First-principles data

| Formula | Symmetry | Theory | Result |
|---|---|---|---|
| HgZnGeSe4 | I-4, no. 82 | r2SCAN+rVV10 | largest principal effective mass of holes 0.86 m_0; energy separation to the next band at the valence band maximum 0.00 eV; minimum energy separation to the next conduction band for states near the CBM 1.28 eV; closest approach in energy of the top valence band to the next lower band around the VBM 0.00 eV; heaviest directional mass among electrons and holes 0.86 m_0 |
| cubic pyrochlore calcium pyroniobate | - | r²SCAN | largest principal effective mass of holes 2.78 m_0; energy separation to the next band at the valence band maximum 0.00 eV; minimum energy separation to the next conduction band for states near the CBM 0.00 eV; closest approach in energy of the top valence band to the next lower band around the VBM 0.00 eV; energy of the lowest opposite-spin conduction state above the conduction band minimum 0.00 eV; absolute VBM offset between spin channels 0.00 eV |